Simulation summary

reaction RhI(CO)3⁺(g) → Rh(CO)3(g) + I⁺(g); ωB97M-V//ωB97X-D3(BJ) (remark: not checked against measurements; includes a large, rough spin-orbit shift); dissociation energy at 0 K 4.41 eV
gas-phase dissociation Sn(OAc)2⁻ (rearranged) → Sn(OAc) + OAc⁻; ωB97M-V//ωB97X-D3(BJ) (remark: not checked against measurements); dissociation energy at 0 K 1.70 eV
dissociation of gas-phase ZrH2Cl⁺ into ZrHCl⁺ and H; ωB97M-V//ωB97X-D3(BJ) (remark: not checked against measurements); dissociation energy at 0 K 2.66 eV
gas-phase dissociation SiH3(OSiMe3)⁺ → SiH2(OSiMe3)⁺ + H; ωB97M-V//ωB97X-D3(BJ) (remark: not checked against measurements); dissociation energy at 0 K 1.18 eV
gas-phase dissociation C2H5I⁻ (in loosely held pieces) → CH2ICH2⁻ (as loosely held pieces) + H, parent molecule: iodoethane; ωB97M-V//ωB97X-D3(BJ) (remark: not checked against measurements); dissociation energy at 0 K 1.54 eV
gas-phase fragmentation of the GeOCl2⁻ anion to O⁻ and neutral GeCl2; ωB97M-V//ωB97X-D3(BJ) (remark: not checked against measurements; unsure, as CCSD(T) disagrees); dissociation energy at 0 K 4.28 eV
gas-phase fragmentation of the Si(CF3)F⁻ anion to F⁻ and neutral Si(CF3); ωB97M-V//ωB97X-D3(BJ) (remark: not checked against measurements); dissociation energy at 0 K 4.27 eV
gas-phase dissociation TiCpH3⁺ (rearranged) → TiCpH2⁺ (rearranged) + H; ωB97M-V//ωB97X-D3(BJ) (remark: not checked against measurements; unsure, as CCSD(T) disagrees); dissociation energy at 0 K 1.96 eV
gas-phase dissociation Ti(OEt)3⁺ → Ti(OEt)2⁺ + OEt; ωB97M-V//ωB97X-D3(BJ) (remark: not checked against measurements; a structure keeps a stray imaginary mode); dissociation energy at 0 K 4.17 eV
dissociation of gas-phase PO(OH)2⁺ into P(OH)2⁺ and O; ωB97M-V//ωB97X-D3(BJ) (remark: not checked against measurements); dissociation energy at 0 K 4.33 eV
gas-phase dissociation BMeF2⁺ → BMeF + F⁺; ωB97M-V//ωB97X-D3(BJ) (remark: not checked against measurements; a structure keeps a stray imaginary mode); dissociation energy at 0 K 13.13 eV
gas-phase dissociation AsCl2(SMe)⁺ → AsCl2 + SMe⁺; ωB97M-V//ωB97X-D3(BJ) (remark: not checked against measurements); dissociation energy at 0 K 2.50 eV
the gas-phase dissociation RhBr2⁺ → RhBr⁺ + Br; ωB97M-V//ωB97X-D3(BJ) (remark: not checked against measurements; includes a large, rough spin-orbit shift; a ground state's spin is unsure); dissociation energy at 0 K 1.48 eV
SiH3⁺ formation by elimination of neutral SiF from gas-phase Si(SiH3)F⁺; ωB97M-V//ωB97X-D3(BJ) (remark: not checked against measurements); dissociation energy at 0 K 2.22 eV
the gas-phase dissociation GaFCl2⁺ → GaFCl⁺ + Cl; ωB97M-V//ωB97X-D3(BJ) (remark: not checked against measurements); dissociation energy at 0 K 1.02 eV
dissociation of GaF2I⁻ into GaFI⁻ and F in the gas phase; ωB97M-V//ωB97X-D3(BJ) (remark: not checked against measurements); dissociation energy at 0 K 3.87 eV